Q: What does r2SCAN+U give for CuFe2Ti3(PO4)6 (P1, #1)?
A: The theoretical density is 3.37 g/cc.

Q: What does r2SCAN+U+rVV10 give for (NH4)2TiF5 (Pnma)?
A: The theoretical density is 2.26 g/cc.

Task: estimate the r2SCAN+rVV10 result for CaCl2 (P4_2/mnm, #136).
Answer: theoretical density 2.19 g/cc
In the lab, CaCl2 (Pnnm) shows a density of 2.15 g/cm³ (given as specific gravity).

Q: What does DFT (r2SCAN) give for Ca4InSi (C2/c, #15)?
A: The theoretical density is 2.71 g/cc.

Task: estimate the DFT (r2SCAN) result for Y2Au4Ga3Ge (P-4m2, #115).
Answer: theoretical density 10.5 g/cc

Q: What does DFT (r2SCAN) give for Sr2NiRh3Sn4 (P-4m2, #115)?
A: The theoretical density is 7.67 g/cc.

Q: What does DFT (r2SCAN) give for Zn5Ga3 (Cmmm) (remark: elastically unstable)?
A: The theoretical density is 7.22 g/cc.

Q: What does DFT (r2SCAN) give for CrCo2Pt9 (P4/mmm, #123)?
A: The theoretical density is 18.3 g/cc.

Task: estimate the DFT (r2SCAN) result for U2RhSi3 (P6/mmm, #191).
Answer: theoretical density 9.47 g/cc

Task: estimate the DFT (r2SCAN) result for hcp Co (P6_3/mmc, #194).
Answer: theoretical density 9.21 g/cc
Experiment gives Co (P63/mmc) a density of 8.9 g/cm³ (hexagonal, 298 K).

Task: estimate the DFT (r2SCAN) result for Ti3IrO (I4/mcm).
Answer: theoretical density 8.70 g/cc

Task: estimate the DFT (r2SCAN) result for ScZr2Al2 (P4/mbm, #127).
Answer: theoretical density 4.49 g/cc

Task: estimate the DFT (r2SCAN) result for Fe4Pt5 (I4/mmm, #139).
Answer: theoretical density 15.6 g/cc

Task: estimate the DFT (r2SCAN) result for NbPt (Pmma).
Answer: theoretical density 14.7 g/cc

Q: What does DFT (r2SCAN) give for CaAl2GeO6 (C2/c, #15)?
A: The theoretical density is 3.57 g/cc.